{"compound": "product complex of the gas-phase reaction Si(CH3)3(OCH3) + Si(OH)3(Si(OH)3) → Si(CH3)3(Si(OH)3) + Si(OH)3(OCH3)", "system": "singlet; second reactant: a molecular model of an oxygen vacancy, which is an Si-Si bond; surface modeled: silica", "method": "ωB97X-D3(BJ)", "Si–O distance (bond broken in the reaction) [Å]": 4.42, "Si-O Mayer bond order (bond broken by the reaction)": 0.00, "d(Si–Si) of the breaking bond [Å]": 4.35, "Si–Si Mayer bond order (breaking bond)": 0.00, "internuclear distance R(Si–Si) of the bond created by the reaction [Å]": 2.33, "Si–Si Mayer bond order (bond formed in the reaction)": 0.89}
{"compound": "Co(CO)(NO) adsorbed on Al/Co-terminated CoAl(110)", "method": "rev-vdW-DF2", "minimum Co-Co bond length between adsorbate and surface [Å]": 2.30, "smallest bond length between Co of the adsorbate and Al of the surface [Å]": 2.68, "smallest bond length between C of the adsorbate and Co of the surface [Å]": 1.82, "smallest bond length between C of the adsorbate and Al of the surface [Å]": 2.47, "smallest bond length between N of the adsorbate and Co of the surface [Å]": 1.77, "Co–O bond length in the adsorbate [Å]": 1.95}
{"compound": "Ta3N5", "space_group": "Cmcm", "system": "H on N's site, on the 8f site with 3 Ta neighbours at a mean 2.01 Å", "method": "r2SCAN with HSE06 band edges", "remark": "a further charge may be stable", "highest stable defect charge state [e]": 2, "lower limit of the stable charge states [e]": 0.00}
{"compound": "S substituting for Si at the (111) twin boundary in MnP-type NiSi", "system": "one solute atom per 1.14 nm²", "method": "RPBE", "remark": "not checked against measurements; the cut leaves faces that lie above the crystal's plain ones", "Rice-Wang embrittlement energy per solute atom, signed negative for embrittlers and positive for cohesion enhancers, solute at its lowest-energy site on either fracture surface [eV]": -1.65}
{"compound": "amorphous 4:2:3 indium-gallium-zinc oxide", "system": "O atom (bonded to 1 In and 3 Zn; 2.94 Å from the defect) at interstitial H (charge -1; as a hydroxyl; nearest metals Zn at 2.3 Å, Zn at 2.5 Å, Zn at 2.7 Å, In at 2.7 Å and In at 2.8 Å)", "method": "r2SCAN", "remark": "not checked against measurements; a learned potential made the glass; it may ionize in a larger cell; metals trap two of the electrons, and in HSE06 such forms are almost never as stable as charge +1; without the cell's charged background, about 0.2 eV higher per unit of positive charge; with the core hole its sign may differ", "initial-state oxygen 1s core-electron binding energy minus its mean value in the film without defects [eV]": 0.32, "O 1s binding energy shift without final-state effects, relative to the same atom in the absence of the defect [eV]": 0.09}
{"compound": "zinc-blende Si₀.₅Ge₀.₅", "system": "Y_Si defect, ordered-alloy cell, N↑ − N↓ equivalent to 1 μB with defect charge 0 and 0 μB with defect charge -1", "method": "HSE06", "remark": "such barriers missed their lab check, and real ones can be far lower", "non-radiative hole-capture barrier by Marcus theory, starting from charge state -1 [eV]": 0.03}
{"compound": "dissociation of adsorbed MoOF into adsorbed MoF and O on N-precovered Mo(110) (7.1 N atoms per nm²)", "system": "lateral cell area: 1.12 nm²", "method": "optB88-vdW//rev-vdW-DF2", "remark": "the same calculation in rev-vdW-DF2 missed its lab check on clean surfaces' barriers; the layer rearranges into a higher form than its reference, and a lower one may exist; the barrier may be too high, as the path starts above the reactants' lowest state; the saddle has no imaginary mode on a rigid slab", "forward barrier E_a,fwd, referenced to the adsorbed reactant [eV]": 0.36, "reverse barrier height, E_b,rev, from products at infinite separation on the surface [eV]": 0.99}
{"compound": "reaction AuF₃(g) + e⁻ → AuF₂(g) + F⁻(g)", "method": "CCSD(T)//ωB97X-D3(BJ)", "remark": "not checked against measurements", "thermodynamic threshold (T = 0 K) [eV]": -1.44}
{"compound": "the reaction Ir(CH2CHCH2)* → Ir(CH2CHCH)* + H* on Al/Ir-terminated IrAl(110)", "method": "rev-vdW-DF2", "stretched C-H bond length in the TS geometry (bond breaking) [Å]": 1.61, "absolute value of the transition-state imaginary frequency, frozen slab [cm⁻¹]": 698, "net atomic Bader charges summed over the adsorbate in the transition state [e]": -0.90, "zero-point energy contribution to the forward activation barrier [eV]": -0.15}
{"compound": "Nb interstitial in a-Ru₅₀Ta₅₀", "system": "initial guess: largest voids, structure relaxed, mean across sites", "method": "RPBE on r2SCAN geometries", "remark": "not checked against measurements; a learned potential made the glass; other atoms move most in some hops", "transition-state solution energy for the easiest hop, relative to bulk niobium [eV]": 2.01}
{"compound": "the gas-phase reaction Co(iPr-amd)2 → Co(iPr-amd) + iPr-amd", "system": "iPr-amd: N,N'-diisopropylacetamidinate", "method": "PBE0-D3(BJ)", "remark": "not checked against measurements", "ΔH_r(T = 298 K) [kJ/mol]": 408.7, "reaction entropy at 298 K and 1 bar [J/(mol K)]": 199}
{"compound": "amorphous Al2O3 with 7.2 OH per nm²", "system": "reaction O-H* + Mo(MeCp)(CO)2(NO) → O-Mo(CO)2(NO)* + MeCpH (Mo(MeCp)(CO)2(NO) = dicarbonyl(methylcyclopentadienyl)(nitrosyl)molybdenum) at a full inhibitor layer of bis(dimethylamino)dimethylsilane (bound by SiMe2(NMe2)2 + H* → SiC4H12N* + C2H7N; 1.8 per nm²), 1.11 nm² cell, gas at 10 Pa", "method": "transition-state theory on rev-vdW-DF2//r2SCAN+rVV10", "remark": "not checked against measurements; an unconfirmed saddle; one patch of a glass that a learned potential made; the slab has a lower form; with estimated vibrations", "log10(r_net / s⁻¹) per site at 150 °C, competing reactions neglected": -23.8, "log10(r_net / s⁻¹) per site at 250 °C, competing reactions neglected": -19.7, "log10(r_net / s⁻¹) per site at 350 °C, competing reactions neglected": -16.9}
{"compound": "thermal ALD of TiSi₂ on Si-terminated C54 TiSi₂(111) using Ti(CH₃CH(CH₃)O)4 followed by SiH₄", "system": "doses: 10 Pa for 2 s then 100 Pa for 10 s, with 5 s purges", "method": "a mean-field microkinetic model on optB88-vdW//rev-vdW-DF2 (worse than guessing on published processes)", "remark": "this model missed its lab check; the model has no sink for the precursor's carbon, so any that stays limits growth; saturation is unsure, as dense layers rebuild the surface; no growth of TiSi2, with solid SiC favoured; that may be false, as this functional puts deposition too far uphill; not yet steady", "net growth per cycle (GPC) of Si at 100 °C [atoms/nm²]": 0.0069, "net growth per cycle (GPC) of Ti at 100 °C [atoms/nm²]": 0.00}
{"compound": "amorphous HfO2 with 6.7 F per nm²", "system": "reaction Hf* + 4 F* + 3 HCOOH(g) → Hf vacancy + HfF(HCOO)3(g) + 3 HF(g) at a top Hf atom (originally bonded to 5 F and 1 O), 1.19 nm² cell", "method": "ωB97M-V//r2SCAN+rVV10", "remark": "r2SCAN+rVV10 missed its lab check on which materials etch; one patch of a glass that a learned potential made; the surface is metastable, as it has a lower form", "overall ΔE per removed atom [eV]": 4.78}
{"compound": "Cu(100) with 25% of its top-layer atoms replaced by Sn", "method": "RPBE", "remark": "the added element's arrangement is assumed", "work function φ [eV]": 4.26}
{"compound": "LuCu₂Si₂", "space_group": "I4/mmm", "system": "at the r2SCAN equilibrium geometry", "method": "LAK + Boltzmann transport with a constant mean free path", "remark": "the same calculation in r2SCAN missed its lab check", "apparent carrier conc. n_Hall at 295 K (from magnitude of avg. R_H) [×10²² cm⁻³]": 3.32, "295 K Hall mobility per nm of MFP [cm²/(V s)]": 1.02}
{"compound": "*CH₃OH → *CH₃O + *H over Pt(111)", "method": "harmonic transition-state theory on RPBE//rev-vdW-DF2", "log10 of the forward rate coefficient in s⁻¹ at 200 °C": 3.8, "log10 of the forward rate coefficient in s⁻¹ at 300 °C": 5.3, "log10 of the forward rate coefficient in s⁻¹ at 400 °C": 6.3, "log₁₀(k_−1/s⁻¹), reverse step, per site with θ = 1 for each reacting adsorbate, T = 300 °C": 12.3, "log10 of the probability of reaction per surface impingement from the gas at 300 °C": -11.6}
{"compound": "a vacancy of O at the 180° domain wall on (10-10) in wurtzite ZnO", "system": "the zigzag inversion boundary IDB*, charge +2, one defect per 101 Å² of wall, wall moving held flat", "method": "PBEsol on r2SCAN+rVV10 geometries", "remark": "not checked against measurements; uncorrected for its images' field, which can attract the wall", "E_b (wall step through the defect, easier direction) [eV]": 0.836, "energy barrier for the domain wall to step through the defect in the harder direction [eV]": 1.295, "maximum cumulative energy rise as the domain wall passes the defect, easier direction [eV]": 1.719, "overall activation energy for the domain wall to cross the defect, harder direction [eV]": 1.803}
{"compound": "tetragonal WSi2", "space_group": "I4/mmm", "method": "r2SCAN", "remark": "not checked against measurements", "S_e,closed/S_FS (area ratio, closed electron pockets to total Fermi surface) [%]": 50, "closed hole pockets, proportion of FS area [%]": 50}
{"compound": "OH/H-terminated Si(100)-(2×1) (one of each per dimer, all OH on the same side of the dimer row)", "system": "reaction O-H* + SiH3(NiPr2) → O-SiH3* + HNiPr2 (first ligand exchange), lateral cell size 1.18 nm²", "method": "RPBE//r2SCAN+rVV10", "remark": "r2SCAN+rVV10 missed its lab check on barriers", "intrinsic activation energy (adsorbed state to transition state) [eV]": 0.39, "E(TS) − E(separated reactants) [eV]": 0.77, "E_a,rev (from adsorbed products) [eV]": 0.93, "maximum rise in energy from any state to a later one on the full reaction and desorption profile [eV]": 0.77}
{"compound": "the aqueous half-reaction [CuI(H2O)4]⁺ + e⁻ ⇌ [CuI(H2O)3] + H2O", "method": "r2SCAN-D4/SMD//B3LYP-D4 with no outer waters and a literature proton hydration energy", "remark": "the same calculation in ωB97M-V/SMD missed its lab check; the method's mean absolute error on like measurements is 0.26 V", "standard potential E° vs. SHE [V]": 0.44}
{"compound": "(111)-oriented CoSi₂ with a bare surface ending in the atomic planes Si, Co, Si", "system": "C atom (bonded to 3 H and C) of intact adsorbed BuSH, 0.91 nm⁻² coverage", "method": "RPBE ΔSCF on r2SCAN+rVV10 geometries", "remark": "not checked against measurements; the hole is probably overscreened in this small cell", "core-level C 1s binding-energy shift (relative to C bonded to 3 H and C in gaseous BuSH, after adding the adsorbate-free surface's work function) [eV]": -0.59}
{"compound": "Cl_i in a-In-Ga-O (In:Ga = 2:1)", "system": "averaged over sites, Fermi level at E_C, chemical potential from ½Cl₂", "method": "DD-PBE0", "remark": "a learned potential made the glass; not checked against measurements", "formation energy at charge -1 [eV]": -0.65}
{"compound": "addition channel of the gas-phase MoOF₄ + SiH₂Cl₂ reaction leading to Mo(SiH₂ClO)ClF₄", "method": "ωB97X-D3(BJ)", "ΔS‡ (298 K, 1 bar, singlet path, vs. separated reactants) [J/(mol K)]": -173.8, "ZPE(TS) − ΣZPE(isolated reactants) for the singlet path [kJ/mol]": 4.2}
{"compound": "Lu-doped wurtzite AlN with Lu on 8.33% of cation sites", "system": "(0001) thin film under +3% biaxial strain, one quasirandom Al₄₄Lu₄N₄₈ supercell, monodomain state", "method": "PBEsol", "remark": "not checked against measurements", "piezoelectric constant e33 [C/m2]": 2.55, "piezoelectric constant e31 [C/m2]": -0.56, "piezoelectric constant e15 [C/m2]": -0.13, "e31,f [C/m2]": -1.81}
{"compound": "amorphous SiO₂ with 4.1 OH/nm²", "system": "reaction [C2H5O]* + MoF6 → F* + [C2H5O]MoF5 at a full inhibitor layer of ethanol (bound by EtOH + OH* → C2H5O* + H2O; 3.4 per nm²), slab cell with a surface area of 1.45 nm²", "method": "r2SCAN+rVV10", "remark": "one patch of a glass that a learned potential made; the slab has a lower form", "net Bader charge of the reacting Si atom at the TS [e]": 3.35, "net Bader charge of the reacting O atom at the TS [e]": -1.08, "net Bader charge of the reacting Mo atom at the TS [e]": 3.14, "net Bader charge of the reacting F atom at the TS [e]": -0.81}
{"compound": "lanthanum-doped tetragonal Hf₀.₇₅Zr₀.₂₅O₂ (space group P42/nmc) with La on 6.25% of its cation sites and compensating vacancies on 1.56% of its O sites", "system": "unstressed, disorder represented by a single Hf₂₃Zr₇La₂O₆₃ quasirandom cell", "method": "HSE06", "remark": "not checked against measurements; the tetragonal cell is distorted, and is tetragonal only on average", "min(a_pc, b_pc, c_pc) [Å]": 5.119, "intermediate edge length of the pseudocubic cell [Å]": 5.125, "max(a_pc, b_pc, c_pc) [Å]": 5.193}
{"compound": "β-Si3N4", "space_group": "P63/m", "system": "Zr on Si's site, neutral, 1e20 defects/cm³, averaged over directions", "method": "PBEsol (partly with r2SCAN force constants) + T-matrix and Boltzmann transport", "remark": "the same calculation in r2SCAN missed its lab check; may not be converged in the phonon mesh; this method makes the pure crystal's conductivity far too high", "extra thermal resistivity at room temperature [m K/kW]": 11}
{"compound": "bare ruthenium(0001)", "system": "reaction AlMe3 → C3H8Al* + H* (by C-H scission; AlMe3 = trimethylaluminium), in-plane cell area 1.01 nm², pressure of the gas 10 Pa", "method": "transition-state theory on optB88-vdW//r2SCAN+rVV10", "remark": "r2SCAN+rVV10 missed its lab check on sticking probabilities; a lower path may exist; other bonds change too; with estimated vibrations", "log10(r_net / s⁻¹) per site at 150 °C, competing reactions neglected": 4.5, "log10(r_net / s⁻¹) per site at 250 °C, competing reactions neglected": 4.4, "log10(r_net / s⁻¹) per site at 350 °C, competing reactions neglected": 4.4, "log10(r_net / s⁻¹) per site at 450 °C, competing reactions neglected": 4.4}
{"compound": "the gas-phase reaction SrEt2 → SrEt + Et", "method": "PBE0-D3(BJ)", "Sr-C bond distance to the departing ligand in the reactant complex [Å]": 2.483, "Σ(Wiberg-Mayer bond orders) to the leaving ligand": 0.42, "reciprocal of the compliance constant of the bond that breaks [N/m]": 106, "atoms-in-molecules (AIM) charge on the leaving ligand in the reactant [e]": -0.74, "bond snapping energy (electronic, unrelaxed fragments) [kJ/mol]": 203}
{"compound": "amorphous InGaZnO4 of low density (5.24 g/cm³)", "system": "In atom (bonded to 5 O; 3.84 Å from the defect) at interstitial H (charge +1; as a hydroxyl; nearest metals Zn at 2.7 Å, Zn at 2.7 Å, Zn at 2.7 Å, Zn at 3.5 Å and In at 3.8 Å)", "method": "HSE06 on r2SCAN geometries", "remark": "such values missed their lab check, which had only other elements; a learned potential made the glass", "quadrupole coupling constant C_Q of ¹¹⁵In [MHz]": 233}
{"compound": "KRh₂P₂", "space_group": "I4/mmm", "system": "at the r2SCAN equilibrium geometry", "method": "PBEsol", "ρλ along the a axis at constant λ [×10⁻¹⁶ Ω m²]": 16.5, "ρλ along the c axis at constant λ [×10⁻¹⁶ Ω m²]": 212, "ρ×λ figure of merit (constant mean free path, from the isotropic average of the conductivity tensor) [×10⁻¹⁶ Ω m²]": 23.8}